Calculated properties

Task: estimate the r2SCAN + spin-orbit coupling result for monoclinic GaAsS4 in P2_1/c.
Answer: magnitude of the valence-band spin splitting 0.00 meV, valence-band spin-splitting strength αv 0.00 eV Å, spin splitting ΔCB 0.00 meV and linear spin-splitting coefficient of the conduction band 0.00 eV Å

Q: What does r²SCAN give for chantalite (CaAl2SiO4(OH)4)?
A: The average Bader volume per Ca atom is 11.4 Å³, the average Bader volume per Al atom is 3.1 Å³, the average Bader volume per H atom is 2.3 Å³, the average Bader volume per Si atom is 2.8 Å³ and the average Bader volume per O atom is 14.0 Å³.